crystal & method & remark & result \\
\hline
GaSb/In$_{0.5}$Ga$_{0.5}$As$_{0.75}$Sb$_{0.25}$ interface, coherently strained to (001)-oriented GaSb & HSE06 + spin-orbit coupling & - & electron barrier from the first layer into the second -0.702 eV; hole barrier from the first layer into the second 0.278 eV; calculated first layer's gap 0.589 eV; calculated second layer's gap 0.165 eV \\
InSb$_{0.125}$As$_{0.875}$/ZnTe interface, coherently strained to (110)-oriented InAs & HSE06 + spin-orbit coupling & this method failed a lab check: barrier for electrons & electron barrier from the first layer into the second 1.533 eV \\
Si/Ge$_{0.6875}$Si$_{0.3125}$ interface, coherently strained to (001)-oriented Si$_{0.84375}$Ge$_{0.15625}$ & HSE06 + spin-orbit coupling & - & electron barrier from the first layer into the second 0.341 eV; hole barrier from the first layer into the second -0.641 eV; calculated first layer's gap 1.027 eV; calculated second layer's gap 0.727 eV \\
Ga$_{0.75}$In$_{0.25}$As/InP interface, coherently strained to (110)-oriented InP & HSE06 + spin-orbit coupling & - & electron barrier from the first layer into the second 0.329 eV; hole barrier from the first layer into the second 0.523 eV; calculated first layer's gap 0.532 eV; calculated second layer's gap 1.384 eV \\
ZnS0.125Se0.875/ZnS0.5625Te0.4375 on GaAs(001) & HSE06 + spin-orbit coupling & - & electron barrier from the first layer into the second 0.319 eV; hole barrier from the first layer into the second -0.481 eV; calculated first layer's gap 2.362 eV; calculated second layer's gap 2.200 eV \\
Mg0.5625Cd0.4375S/MgSe0.75S0.25 interface, coherently strained to (001)-oriented MgSe0.75S0.25 & HSE06 + spin-orbit coupling & - & electron barrier from the first layer into the second 0.577 eV; hole barrier from the first layer into the second -0.097 eV; calculated first layer's gap 3.160 eV; calculated second layer's gap 3.640 eV \\
β-Al1.25Ga0.75O3/β-Al1.5Ga0.5O3 on β-Al1.25Ga0.75O3(−201) & a dielectric-dependent hybrid + spin-orbit coupling & - & electron barrier from the first layer into the second 0.182 eV; calculated first layer's gap 6.704 eV; calculated second layer's gap 6.984 eV \\
In$_{0.1875}$Al$_{0.8125}$As$_{0.0625}$Sb$_{0.9375}$/Ga$_{0.3125}$Al$_{0.6875}$Sb interface, coherently strained to (110)-oriented In$_{0.125}$Al$_{0.875}$Sb & HSE06 + spin-orbit coupling & - & electron barrier from the first layer into the second -0.163 eV; hole barrier from the first layer into the second -0.110 eV; calculated first layer's gap 1.486 eV; calculated second layer's gap 1.214 eV \\
Ga$_{0.8125}$In$_{0.1875}$N/In$_{0.125}$Al$_{0.25}$Ga$_{0.625}$N interface, coherently strained to (0001)-oriented GaN & HSE06 + spin-orbit coupling & - & electron barrier from the first layer into the second 0.453 eV; calculated first layer's gap 2.385 eV; calculated second layer's gap 3.202 eV \\
Al0.9375In0.0625P/Al0.75In0.25P interface, coherently strained to (001)-oriented Al0.75In0.25P & HSE06 + spin-orbit coupling & - & electron barrier from the first layer into the second 0.168 eV; hole barrier from the first layer into the second -0.055 eV; calculated first layer's gap 2.082 eV; calculated second layer's gap 2.195 eV \\
Y0.5Bi0.5Al0.5In0.5O3/CaSnO3 on SrTiO3(001) & a dielectric-dependent hybrid + spin-orbit coupling & this method failed a lab check: barrier for electrons & electron barrier from the first layer into the second -0.719 eV \\
Hg$_{0.3125}$Mg$_{0.6875}$Se$_{0.6875}$Te$_{0.3125}$/In$_{0.3125}$Al$_{0.6875}$As$_{0.3125}$Sb$_{0.6875}$ interface, coherently strained to (110)-oriented GaSb & HSE06 + spin-orbit coupling & this method failed a lab check: barrier for electrons & electron barrier from the first layer into the second 0.800 eV \\
GaSb$_{0.625}$As$_{0.375}$/GaSb$_{0.4375}$As$_{0.5625}$ interface, coherently strained to (001)-oriented InP & HSE06 + spin-orbit coupling & - & electron barrier from the first layer into the second -0.108 eV; hole barrier from the first layer into the second 0.151 eV; calculated first layer's gap 0.648 eV; calculated second layer's gap 0.690 eV \\
Ag0.5K0.5NbO3/Pb0.5Ca0.5SnO3 interface, coherently strained to (001)-oriented Pb0.5Ca0.5SnO3 & a dielectric-dependent hybrid + spin-orbit coupling & this method failed a lab check: barrier for electrons & electron barrier from the first layer into the second 0.970 eV \\
GaAs/In$_{0.125}$Ga$_{0.875}$As$_{0.5625}$P$_{0.4375}$ interface, coherently strained to (001)-oriented GaAs & HSE06 + spin-orbit coupling & - & electron barrier from the first layer into the second 0.109 eV; hole barrier from the first layer into the second 0.146 eV; calculated first layer's gap 1.304 eV; calculated second layer's gap 1.559 eV \\
β-AlGaO3/β-Al1.5Ga0.5O3 on β-Al1.5Ga0.5O3(−201) & a dielectric-dependent hybrid + spin-orbit coupling & - & electron barrier from the first layer into the second 0.414 eV; calculated first layer's gap 6.459 eV; calculated second layer's gap 7.043 eV \\
InP0.625As0.375/InP0.5As0.5 interface, coherently strained to (001)-oriented InP0.5As0.5 & HSE06 + spin-orbit coupling & - & electron barrier from the first layer into the second -0.053 eV; hole barrier from the first layer into the second -0.037 eV; calculated first layer's gap 0.903 eV; calculated second layer's gap 0.814 eV \\
BiScO$_{3}$/Sr$_{0.5}$Ba$_{0.5}$TiO$_{3}$ interface, coherently strained to (001)-oriented BiScO$_{3}$ & a dielectric-dependent hybrid + spin-orbit coupling & this method failed a lab check: barrier for electrons & electron barrier from the first layer into the second -0.855 eV \\
AlP0.3125As0.6875/Al0.625Ga0.375As0.4375P0.5625 interface, coherently strained to (001)-oriented AlP0.3125As0.6875 & HSE06 + spin-orbit coupling & - & electron barrier from the first layer into the second 0.069 eV; hole barrier from the first layer into the second -0.121 eV; calculated first layer's gap 2.008 eV; calculated second layer's gap 1.956 eV \\
AlP/AlAs interface, coherently strained to (001)-oriented AlP$_{0.75}$Sb$_{0.25}$ & HSE06 + spin-orbit coupling & - & electron barrier from the first layer into the second 0.409 eV; hole barrier from the first layer into the second -0.364 eV; calculated first layer's gap 1.908 eV; calculated second layer's gap 1.953 eV \\
Al$_{0.5625}$Ga$_{0.4375}$As$_{0.6875}$Sb$_{0.3125}$/Ga$_{0.1875}$In$_{0.8125}$P interface, coherently strained to (001)-oriented InP & HSE06 + spin-orbit coupling & - & electron barrier from the first layer into the second -0.514 eV; hole barrier from the first layer into the second 0.470 eV; calculated first layer's gap 1.413 eV; calculated second layer's gap 1.368 eV \\
Mg$_{0.8125}$Zn$_{0.1875}$S/Ge interface, coherently strained to (110)-oriented Ge & HSE06 + spin-orbit coupling & this method failed a lab check: barrier for electrons & electron barrier from the first layer into the second -0.414 eV \\
AlAs0.75P0.25/AlAs on AlAs0.75P0.25(001) & HSE06 + spin-orbit coupling & - & electron barrier from the first layer into the second 0.054 eV; hole barrier from the first layer into the second -0.137 eV; calculated first layer's gap 1.999 eV; calculated second layer's gap 1.916 eV \\
SrGe0.5Zr0.5O3/AgNb0.75Ta0.25O3 interface, coherently strained to (001)-oriented AgNb0.75Ta0.25O3 & a dielectric-dependent hybrid + spin-orbit coupling & this method failed a lab check: barrier for electrons & electron barrier from the first layer into the second -3.202 eV \\
In$_{0.8125}$Ga$_{0.1875}$As$_{0.6875}$Sb$_{0.3125}$/In$_{0.75}$Al$_{0.25}$P$_{0.75}$Sb$_{0.25}$ interface, coherently strained to (001)-oriented In$_{0.6875}$Al$_{0.3125}$As & HSE06 + spin-orbit coupling & - & electron barrier from the first layer into the second 0.565 eV; hole barrier from the first layer into the second 0.513 eV; calculated first layer's gap 0.108 eV; calculated second layer's gap 1.186 eV \\
MgTe$_{0.1875}$Se$_{0.8125}$/Hg$_{0.625}$Cd$_{0.375}$S$_{0.875}$Te$_{0.125}$ interface, coherently strained to (001)-oriented InP & HSE06 + spin-orbit coupling & - & electron barrier from the first layer into the second -1.905 eV; hole barrier from the first layer into the second -0.415 eV; calculated first layer's gap 2.869 eV; calculated second layer's gap 0.548 eV \\
Al$_{0.25}$In$_{0.75}$P/ZnTe$_{0.5625}$S$_{0.4375}$ interface, coherently strained to (110)-oriented InP & HSE06 + spin-orbit coupling & this method failed a lab check: barrier for electrons & electron barrier from the first layer into the second 0.253 eV \\
Si/Ge$_{0.125}$Si$_{0.875}$ interface, coherently strained to (110)-oriented Si$_{0.75}$Ge$_{0.25}$ & HSE06 + spin-orbit coupling & - & electron barrier from the first layer into the second 0.066 eV; hole barrier from the first layer into the second -0.068 eV; calculated first layer's gap 1.052 eV; calculated second layer's gap 1.051 eV \\
MgS0.9375Te0.0625/Hg0.5Zn0.5S on ZnSe(001) & HSE06 + spin-orbit coupling & - & electron barrier from the first layer into the second -1.612 eV; hole barrier from the first layer into the second -0.438 eV; calculated first layer's gap 3.630 eV; calculated second layer's gap 1.580 eV \\
KTaO3/Ca0.5Pb0.5SnO3 on KTaO3(001) & a dielectric-dependent hybrid + spin-orbit coupling & this method failed a lab check: barrier for electrons & electron barrier from the first layer into the second 0.386 eV \\
β-Al0.75In0.5Ga0.75O3/β-Ga1.75In0.25O3 interface, coherently strained to (010)-oriented β-Ga1.75In0.25O3 & a dielectric-dependent hybrid + spin-orbit coupling & - & electron barrier from the first layer into the second -0.240 eV; calculated first layer's gap 4.944 eV; calculated second layer's gap 4.747 eV \\
Zn0.125Mg0.875S/Cd0.3125Mg0.6875S on ZnSe(001) & HSE06 + spin-orbit coupling & - & electron barrier from the first layer into the second -0.499 eV; hole barrier from the first layer into the second -0.230 eV; calculated first layer's gap 4.255 eV; calculated second layer's gap 3.525 eV \\